Simulation summary

formula, symmetry, functional, remark, energy per atom referenced to the F222 atomic arrangement [meV atom⁻¹]
TiNiAl4, I2_12_12_1, HSE06, doubtful: it includes the strain energy of another functional's geometry, -65.19